Simulation summary

ordered W0.5Mo0.5IrCo2 [Amm2] (+0.5% biaxial strain in the (001) plane) was studied in r2SCAN meta-GGA, where its calculated electronic band gap equals 0.0 eV.
Within DFT-LDA, Hf2VAl [P4/mmm] is found to have a net magnetization of 0.1 μB per atom.
USb (uranium antimonide) [P6_3/mmc] (started as wurtzite) was studied in rVV10, where its ΔE_f equals 0.1 eV atom⁻¹. As measured, USb (Fm-3m) has a formation enthalpy of -138.5 kJ/mol (298.15 K, direct reaction calorimetry).
Within PET-OMat-S (machine-learned potential), intermetallic CaZnSn4 [Immm] is found to have a ΔE_f of -0.2 eV atom⁻¹.
MgIn2GeN4 [Pmm2] (on the lattice of MgIn2SnN4) was studied in DFT-LDA, where its calculated electronic band gap equals 0.0 eV.
Br3Cs2I2In3 [C2/m] was studied in HSE06 hybrid DFT, where its crystallographic density D_x equals 4.010 g/cm^3, its mean nearest-neighbour distance equals 3.397 Å, its lattice parameter a equals 18.06 Å, its b equals 4.919 Å, its c-axis length equals 12.75 Å and its β (conventional cell) equals 126.2 deg.
Hf2Pt2Co2ZnGa [P-4m2] (+2.25% uniaxial strain along [110]) was studied in TM, where its D(E) averaged from about 0.2 eV below to about 0.2 eV above E_F equals 0.302 states/eV per atom, its degree of spin polarisation around E_F equals 61.72 % and its maximum local spin moment equals 1.364 Bohr magnetons.
Within OFR2, Ag4CS6Si [Pm] is found to have a photon energy at which the absorption coefficient reaches 10 μm⁻¹ of 2.143 eV, a spectral reflectance at 589 nm of 31.21 %, a refractive index n (λ = 589 nm) of 3.485, an imaginary refractive index (589 nm) of 0.386, a refractive index n (λ = 193 nm) of 1.771 and an imaginary refractive index (193 nm) of 1.426.
Within PET-MAD-S 1.6 (machine-learned potential), Rb2PdSSe [Cm] is found to have a ΔE_f of -1.1 eV atom⁻¹.
Within rVV10, NO2 [P-1] (at 4.5 GPa) is found to have a bulk modulus B of 41 GPa. Measurements on NO2 (ionic nitrosonium nitrate) find a bulk modulus of 45 GPa (zero-pressure value from equation of state).
Within r2SCAN meta-GGA, C2CrN2Nb3 [P3m1] (on the lattice of Nb3MoC2N2) is found to have a D(E) averaged from about 0.2 eV below to about 0.2 eV above E_F of 0.555 states/eV per atom.
HgF (mercury fluoride) [I4/mmm] was studied in HSE06+D3 (remark: doubtful: two programs disagree under rev-vdW-DF2), where its lattice parameter a equals 3.747 Å, its c-axis length equals 10.95 Å, its mean nearest-neighbour distance equals 2.142 Å, its smallest first-neighbour distance of fluorine equals 2.142 Å and its first-shell F bond distance (max.) equals 2.142 Å. In the lab, HgF (I4/mmm) shows a = 3.66, c = 10.9 Å (calomel type (D3_1)).